Compound	System	Theory	Shortest bond from adsorbate N to surface Ru [Å]	Shortest bond from adsorbate Zr to surface O [Å]	Shortest bond from adsorbate H to surface Ru [Å]	Largest change in Zr-N bond length on adsorption [Å]	Largest change in C-H bond length on adsorption [Å]	Largest change in Zr-C bond length on adsorption [Å]
ZrCp(NMe2)3 adsorbed on Ru(0001), with a quarter layer of O in hcp hollows (2×2)	coverage 0.99 per nm², intact	r²SCAN+rVV10	2.22	2.20	1.94	0.336	0.058	0.047